{"compound": "aluminum monoxycarbide (Al2CO)", "space_group": "I-42d", "method": "mTASK", "mh* (harmonic average over directions) [m0]": 1.268}
{"compound": "Zn3MoO6", "space_group": "R-3", "method": "PBEsol", "mh* (harmonic average over directions) [m0]": 2.571}
{"compound": "Ba4PBiO", "space_group": "I4mm", "method": "vdW-DF-cx", "mh* (harmonic average over directions) [m0]": 0.243, "Voigt–Reuss–Hill shear modulus [GPa]": 18.55, "isotropic Young's modulus in the Voigt–Reuss–Hill (VRH) scheme [GPa]": 48.12, "c11 [GPa]": 64.39, "c12 [GPa]": 32.10}
{"compound": "rocksalt barium telluride", "space_group": "Fm-3m", "system": "pressure: 0.5 GPa", "method": "PBEsol", "mh* (harmonic average over directions) [m0]": 0.343}